Computed values

r²SCAN+D4 predicts that Al<sub>2</sub>(CN<sub>2</sub>)<sub>3</sub> in C2/m has a net magnetic moment of 0.00 μB/atom. PBE predicts that zinc blende mercury(II) selenide(211) surface has a surface energy of 0.16 J/m2. r²SCAN gives NiIrAlSi in P2<sub>1</sub> (without spin polarization) a formation energy of -0.73 eV/atom. r²SCAN+U gives BaCaMn<sub>2</sub>O<sub>6</sub> in C222<sub>1</sub> a theoretical least direct gap of 2.43 eV. r²SCAN+rVV10 predicts that Cs<sub>2</sub>AgAsCl<sub>6</sub> in P4mm has a formation energy of -1.49 eV/atom. PBEsol predicts that IrOs<sub>2</sub>O<sub>6</sub> in P4<sub>2</sub>/mnm has a bulk modulus of 305 GPa, a shear modulus of 100 GPa and a Young's modulus of 269 GPa. r²SCAN gives CuRhS4 in P21/c a formation energy of -0.39 eV/atom. r²SCAN predicts that lanthanum copper oxide in P6/mmm has a density of 5.94 g/cm³, an energy above competing phases of 308 meV/atom, a cohesive energy of 5.87 eV/atom and a states at Fermi level of 0.22 per eV per atom. In experiments on La2CuO4 (Cmce), the density is 7.03 g/cm³ (single crystal, annealed in N2).